Computed values

Within r²SCAN, WTiB4 in Immm is found to have a states at the Fermi level per eV per atom of its element (Ti 3d) of 0.55, a states at the Fermi level per eV per atom of its element (W 5d) of 0.80 and a states at the Fermi level per eV per atom of its element (B 2p) of 0.099.